We ran r²SCAN on half-Heusler SnPtMn (F-43m) and found that its bulk modulus B is 118 GPa.

When neutral antisite Sb on the Al sublattice (next to 2 As and 2 Sb) in Al3AsSb2 (I-4m2) (supercell of 54 atoms) is calculated with r²SCAN, the avg. 1NN radial relaxation around the defect (+ outward, − inward) is 0.241 angstrom and the largest displacement of a host atom is 0.418 angstrom.

When neutral antisite Fe on the Ge sublattice in ordered Fe3Ge0.5Si0.5 (P4/mmm) (supercell of 32 atoms) is calculated with r²SCAN, the average DOS within approximately ±0.4 eV of the Fermi level is 0.532 states/eV per atom, the spin polarization P close to the Fermi level is -24.17 %, the net spin magnetization integrated over the cell is 60.67 μB and the highest spin magnetic moment among all atomic sites is 2.789 μB.

We ran rVV10 on a sheet of CrSCl (Pmmn) (1 layer) and found that its net magnetization is 1.00 μB per atom.

When GaPd2S3 (Cm) is calculated with r²SCAN, the reflectance at 589 nm is 44.74 %, the refractive index at a wavelength of 589 nm is 2.812, the extinction coefficient k at 589 nm is 2.413, the refractive index at a wavelength of 193 nm is 2.187 and the extinction coefficient k at 193 nm is 1.616.

When a neutral Au-on-Cr antisite in AuInCr4S8 (F-43m) (28-atom cell, from the pure elements) is calculated with PET-OMat-S (machine-learned potential), the formation energy E_f is 2.77 eV.

When CuAg4 (I4/m) is calculated with OFR2, the average DOS within approximately ±0.2 eV of the Fermi level is 0.273 states/eV per atom.

When a Sn substitutional on Mn in B2 MnNi (Pm-3m) (sublattice concentration 1/16) is calculated with optB88-vdW, the average DOS within approximately ±0.4 eV of the Fermi level is 0.797 states/eV per atom, the spin polarization P close to the Fermi level is -43.56 % and the highest spin magnetic moment among all atomic sites is 3.505 μB.

When Co3Sc6As2P (C2) is calculated with BLYP (remark: doubtful: it includes the strain energy of another functional's geometry), the enthalpy of mixing ΔH_mix from the Amm2 end members Sc2CoAs and Sc2CoP is 2.974 meV per atom.

When a Cd substitutional on Ga in GaPtSr (P63/mmc) (sublattice concentration 1/8) is calculated with GGA-PBEsol, the energy of substitution is 0.74 eV.

When a Mg substitutional on Al in AlNb2C MAX phase (P63/mmc) (doped with 12.5% magnesium) is calculated with r²SCAN, the cell length a is 3.106 angstrom, the c-axis lattice parameter is 14.06 angstrom, the average bond length at the dopant site (12 nearest neighbors) is 3.018 angstrom and the relative change in volume per atom is 0.998 %.

When zircon-type CrEuO4 is calculated with PBEsol+SOC, the highest spin magnetic moment among all atomic sites is 6.250 μB and the largest absolute orbital contribution to an atom's magnetic moment is 0.682 μB.

We ran r²SCAN on the ZrSc4Mg (101) surface (P4/mmm) (12.4 Å thick layer) and found that its E_surf is 1.39 J m⁻².

When neutral N in an interstitial position in Zr6CO (R32) (32-atom supercell, elemental reference states) is calculated with SOGGA (remark: doubtful: it includes the strain energy of another functional's geometry), the formation energy E_f is -3.81 eV.

When a neutral vacancy on the Mg sublattice (8-fold site) in Al2Pd4Mg3 (P-3m1) (supercell of 36 atoms) is calculated with AM05, the average DOS within approximately ±0.4 eV of the Fermi level is 0.393 states/eV per atom.

We ran r2SCAN+D3(BJ) on neutral antisite Se on the Mo sublattice (site 3 of 3) in ReMo3S4Se4 (Pmm2) (supercell of 24 atoms) and found that its avg. 1NN radial relaxation around the defect (+ outward, − inward) is 0.088 angstrom and its largest displacement of a host atom is 0.127 angstrom.

We ran GGA-PBEsol on a neutral Pb interstitial in ordered PbS0.5Se0.25Te0.25 (C2) (32-atom supercell, elemental reference states) and found that its formation energy E_f is 1.98 eV.

We ran GGA-PBEsol on neutral antisite Pd on the Sc sublattice (site 1 of 3) in Ni4PdSc5 (P4/mmm) (supercell of 40 atoms) and found that its average DOS within approximately ±0.4 eV of the Fermi level is 0.670 states/eV per atom.

We ran GGA-PBEsol on a Ta substitutional on Nb in RhIrNb2 (P4/mmm) (sublattice concentration 1/16) and found that its energy of substitution is -0.13 eV.

When an Ir substitutional on Rh in RhMoNbTa (F-43m) (sublattice concentration 1/8) is calculated with GGA-PBEsol, the energy of substitution is -0.30 eV.

When the AgPd5 (101) surface (P4/mmm) (10.7 Å thick layer) is calculated with HSE, the average DOS within approximately ±0.2 eV of the Fermi level is 0.866 states/eV per atom.

When Zr3Hf9N5F (Cm) (middle pair) is calculated with GGA-PBEsol, the average DOS within approximately ±0.4 eV of the Fermi level is 0.614 states/eV per atom.

We ran r²SCAN on a Pb substitutional on Sn (site 3 of 3) in Sn4Pd (C2/m) (sublattice concentration 1/24) (remark: doubtful: it includes the strain energy of another functional's geometry) and found that its energy of substitution is 0.01 eV.

We ran HISS on an O substitutional on N in ZrHf3N (Pm-3m) (sublattice concentration 1/8) and found that its average DOS within approximately ±0.4 eV of the Fermi level is 0.662 states/eV per atom.

We ran GGA-PBEsol on the FeMnBaP2 (100) surface (I-4m2) (7.6 Å thick layer) and found that its average DOS within approximately ±0.2 eV of the Fermi level is 0.725 states/eV per atom, its spin polarization P close to the Fermi level is -47.61 % and its highest spin magnetic moment among all atomic sites is 2.587 μB.

We ran r²SCAN on a (10-10)-oriented film of NiCoGe (thickness t ≈ 11 Å (ordered-cell indices), Ru substitution at the outermost Co sites) and found that its average DOS within approximately ±0.2 eV of the Fermi level is 0.646 states/eV per atom, its spin polarization P close to the Fermi level is -33.76 % and its highest spin magnetic moment among all atomic sites is 1.632 μB.

We ran PET-MAD-S 1.6 (machine-learned potential) on a P substitutional on C in Nb2HfCN2 (I4mm) (sublattice concentration 1/5) and found that its energy of substitution is 1.44 eV.

When the ordered Na0.8Li0.2I (100) surface (Immm) (6.7 Å thick layer) is calculated with optB88-vdW, the calculated VBM–CBM gap is 3.00 eV.

We ran GGA-PBEsol on Ba4Mo2SO7 (C2/m) and found that its bulk modulus B is 113 GPa.

We ran GGA-PBEsol on the GaBa (11-20) surface (P63/mmc) (8.4 Å thick layer) and found that its E_surf is 0.58 J m⁻².

When AuCuNi3Sn2 (Cm) is calculated with r²SCAN, the cell length a is 11.77 angstrom, the lattice constant b is 3.944 angstrom, the c-axis lattice parameter is 5.132 angstrom, the calculated density is 10.17 g/cm³, the average nearest-neighbor distance is 2.472 angstrom and the conventional unit cell angle β is 112.5 degrees.

When MnFeNi14 (P4/mmm) is calculated with r2SCAN+rVV10, the average DOS within approximately ±0.4 eV of the Fermi level is 0.926 states/eV per atom, the spin polarization P close to the Fermi level is -67.96 % and the highest spin magnetic moment among all atomic sites is 3.568 μB.